Calculated properties

DFT (r2SCAN) gives tetragonal La2BiO4Br (P4mm) a V/N of 19 Å³/atom.
r2SCAN+D4 predicts that tetragonal AgCuI2 (I-42d) has a DOS effective mass of electrons m_de of 0.19 m_e, a minimum energy separation to the next conduction band for states near the CBM of 1.56 eV, a smallest principal value of the conduction-band effective mass tensor of 0.20 m_e, a heaviest principal electron mass of 0.20 m_e, an interband spacing to the next-higher band at the electron band edge of 1.65 eV and a hole DOS mass of 1.85 m_e.
hybrid DFT (HSE06) gives Cs2GeBrCl3 (Imm2) a calculated minimum direct energy gap of 1.99 eV.
DFT-PBEsol predicts that hexagonal CaEr2Hg6 (P6/mmm) has a density of 12.72 g/cc and a D(E_F) of 0.54 per eV per atom.